Calculated properties

Q: What does OFR2 give for CuAgAl₂S₂Te₂ (space group C2, #5) (P1 order with 50% unlike pairs) (remark: doubtful: it includes the strain energy of another functional's geometry)?
A: The energy per atom referenced to the P1-ordered phase with 67% unlike pairs is 21.00 meV/atom.

Task: estimate the r2SCAN meta-GGA result for Mg₃HgZnSe₅ (space group R3m, #160).
Answer: me* 0.14 m_e